When FeB2O3F2 in Cm is calculated with r²SCAN+U, the density is 3.37 g cm⁻³ and the E_compound − E_competing phases is 16 meV atom⁻¹.